{"compound": "aqueous Si–O cleavage of Si(OH)F2-OH by the H3PO4/H3O⁺ pair", "system": "3 further explicit waters, etchant at 1 mol/L, its parts already together, associative path", "method": "ωB97M-V/C-PCM//B3LYP-D4", "remark": "this method missed its lab check", "Gibbs free energy change from the separated reactants to the product complex at 25 °C [kJ mol⁻¹]": 39.1}
{"compound": "the aqueous cleavage of the Si-Si bond of Si(NH2)3-SiH3 (a cluster model of silicon-rich nitride) by water", "system": "3 further explicit waters, in pure water, associative path", "method": "DLPNO-CCSD(T)/CBS//B3LYP-D4 plus ωB97M-V/SMD solvation", "remark": "this method missed its lab check", "Gibbs free energy change from the separated reactants to the product complex at 25 °C [kJ mol⁻¹]": -118.9}
{"compound": "the aqueous cleavage of the Si-O bond of Si(CF3)(OH)2-OSiH3 (a cluster model of a low-k film or a silane's monolayer) by acid hydrolysis with H3O⁺", "system": "3 further explicit waters, etchant at 1 mol/L, associative path", "method": "LC-ωPBE-D3(BJ)/SMD//B3LYP-D4", "remark": "this method missed its lab check; probably too high, as the hydronium must stay beside the bond", "Gibbs free energy change from the separated reactants to the product complex at 25 °C [kJ mol⁻¹]": 60.2}
{"compound": "the aqueous cleavage of the W-O bond of WO2(OH)-OWO2OH (a cluster model of WO3) by H2PO4⁻", "system": "3 further explicit waters, etchant at 1 mol/L, a path on which the metal first binds the new group", "method": "ωB97M-V/SMD//B3LYP-D4", "remark": "this method missed its lab check; includes the metal's uptake of water; the metal may hold too few waters; forms with a further bridge, which can be much lower, were left out", "Gibbs free energy change from the separated reactants to the product complex at 25 °C [kJ mol⁻¹]": -53.1}
{"compound": "Zn–S oxidation by Br2(aq) in ZnS modeled as the Zn(OH)(H2O)2-SH cluster", "system": "3 further explicit waters, etchant at 1 mol/L, multistep oxidation", "method": "ωB97M-V/SMD//B3LYP-D4", "remark": "this method missed its lab check; includes the metal's uptake of water; the metal may hold too few waters", "Gibbs free energy change from the separated reactants to the product complex at 25 °C [kJ mol⁻¹]": -126.3}
{"compound": "aqueous reaction of water with the SiO2 model cluster Si(OSiH3)(OH)2-OH that breaks the Si–O bond", "system": "3 further explicit waters, in pure water, associative path", "method": "LC-ωPBE-D3(BJ)/SMD//B3LYP-D4", "remark": "this method missed its lab check", "Gibbs free energy change from the separated reactants to the product complex at 25 °C [kJ mol⁻¹]": 10.8}
{"compound": "the aqueous cleavage of the Si-O bond of Si(OH)F2-OSiH3 (a cluster model of SiO2) by acid hydrolysis with H3O⁺", "system": "1 further explicit water, etchant at 1 mol/L, associative path", "method": "ωB97M-V/SMD//B3LYP-D4", "remark": "this method missed its lab check; with so few waters the separated reactants lie too high, so the etchant seems too reactive", "Gibbs free energy change from the separated reactants to the product complex at 25 °C [kJ mol⁻¹]": 51.4}
{"compound": "the aqueous cleavage of the Si-N bond of SiF3-N(SiH3)2 (a cluster model of silicon nitride) by H3PO4", "system": "6 further explicit waters, etchant at 1 mol/L, associative path", "method": "LC-ωPBE-D3(BJ)/SMD//B3LYP-D4", "remark": "this method missed its lab check", "Gibbs free energy change from the separated reactants to the product complex at 25 °C [kJ mol⁻¹]": -10.5}
{"compound": "Ge-Ge bond-breaking attack of OH⁻(aq) on the Ge(GeH3)(OH)2-GeH3 cluster model of germanium", "system": "2 further explicit waters, etchant at 1 mol/L, associative path", "method": "ωB97M-V/C-PCM//B3LYP-D4", "remark": "this method missed its lab check", "Gibbs free energy change from the separated reactants to the product complex at 25 °C [kJ mol⁻¹]": -12.6}
{"compound": "the aqueous cleavage of the Sc-N bond of Sc(OH)2(H2O)-NHSc(OH)2(H2O) (a cluster model of ScN) by OH⁻", "system": "3 further explicit waters, etchant at 1 mol/L, hydrolysis", "method": "LC-ωPBE-D3(BJ)/SMD//B3LYP-D4", "remark": "this method missed its lab check; includes the metal's uptake of water; the metal may hold too few waters; forms with a further bridge, which can be much lower, were left out", "Gibbs free energy change from the separated reactants to the product complex at 25 °C [kJ mol⁻¹]": -135.4}